Calculated properties

[r2SCAN+rVV10] PaO(BO3) [Pmma, orthorhombic]: ΔH_f = -3.31 eV atom⁻¹